Simulation summary

| Crystal | Case | Method | Remark | Result |
|---|---|---|---|---|
| an isolated pair of neutral Mg atoms | lowest electronic state found, relative to the separate atoms | scalar-relativistic Hartree-Fock | not checked against measurements | V(r = 2.4 Å) 1.444 eV; V(r = 2.6 Å) 0.870 eV; V(r = 2.8 Å) 0.537 eV; V(r = 3 Å) 0.348 eV; V(r = 3.25 Å) 0.219 eV |
| amorphous multicomponent oxide with In, Ga and Zn cations in a mole ratio of 1:2:1 | In atom (bonded to 5 O; 2.60 Å from the defect) at interstitial H (charge -1; as H on metal; nearest metals In at 1.8 Å, In at 2.6 Å, In at 3.2 Å, In at 3.4 Å and Ga at 3.4 Å) | LAK on r2SCAN geometries | such values missed their lab check, which had only other elements; a learned potential made the glass; usually not the lowest form at this charge | ¹¹⁵In quadrupole coupling C_Q (eQV_zz/h) 152 MHz |
| Cr adatom on freestanding h-BN monolayer with a one-ring, six-atom pore, 6 rim atoms each bonded to one H | - | r2SCAN+rVV10 | this method missed its lab check | depth of the deepest binding site below the free-atom energy (positive if bound) 0.32 eV; ΔE<sub>TS</sub> for atom permeation, referenced to the gas-phase atom 0.73 eV; lowest-energy-site energy with respect to bulk chromium 3.42 eV; transition-state energy of through-layer migration, bulk chromium as reference 4.48 eV; relative energy of the deepest site (zero: adatom on pristine sheet) -0.07 eV; energy relative to an adatom on the pristine sheet at the transition state for passing through 0.99 eV |
| bare TiN(100) | reaction [C4H9S]* + Mo(C6H6)2 → [C4H9S]Mo(C6H6)* + C6H6 at a full inhibitor layer of butanethiol (bound by BuSH → C4H9S* + ½ H2; 5.6 per nm²), less one molecule per cell,, 1.78 nm² cell | optB88-vdW//r2SCAN+rVV10 | not checked against measurements; from a constrained structure, not a true saddle; the reference layer relaxed to a lower form | activation barrier relative to the adsorbed state 3.53 eV |
| Cl-terminated Ge(100)-(2×1), one Cl per dimer atom | etch step (*Ge)2GeCl2 + Cl2(g) → (*Ge)GeCl3 + *GeCl (Cl2 breaking the Ge-Ge back bond; once the site has reacted with 1 Cl2), 1.28 nm² supercell | RPBE//r2SCAN+rVV10 | r2SCAN+rVV10 missed its lab check on barriers; a lower path may exist; includes the strain of a crowded layer | E<sub>a</sub> from the adsorbed state 0.83 eV; E<sub>TS</sub> − E<sub>separated</sub> reactants 0.99 eV; barrier height for the reverse reaction 2.12 eV; effective barrier, defined as the largest rise from any state to a later state 0.99 eV |
| gaseous SiBr2I⁻ | singlet, anion of: dibromoiodosilyl radical | ωB97X-D3(BJ) | - | zero-point energy correction 0.080 eV |
| amorphous Ta<sub>2</sub>O<sub>5</sub> with 4.7 OH/nm² | reaction O-H* + Ru(EtCp)2 → O-Ru(EtCp)* + EtCpH (Ru(EtCp)2 = bis(ethylcyclopentadienyl)ruthenium) at a full inhibitor layer of bis(dimethylamino)dimethylsilane (bound by SiMe2(NMe2)2 + H* → SiC4H12N* + C2H7N; 3.1 per nm²), less one molecule per cell,, surface cell area 1.27 nm², p = 10 Pa | transition-state theory on optB88-vdW//r2SCAN+rVV10 | not checked against measurements; no saddle was found; one patch of a glass that a learned potential made; the products lie above the transition state; the slab has a lower form; with estimated vibrations | lg(r<sub>net</sub> / s⁻¹) per site, competing pathways excluded, T = 150 °C -17.1; lg(r<sub>net</sub> / s⁻¹) per site, competing pathways excluded, T = 250 °C -12.9; lg(r<sub>net</sub> / s⁻¹) per site, competing pathways excluded, T = 350 °C -10.2 |
| amorphous indium gallium oxide (In:Ga = 1:5 in atomic ratio) with interstitial fluorine | fluoride site in the -1 state, F bound to 2 Ga (1.98, 2.01 Å), E<sub>F</sub> at the CB edge, ref. ½F<sub>2</sub> | HSE | a learned potential made the glass; not checked against measurements; one site in one model | energy required to form the defect in charge state -1 -3.27 eV |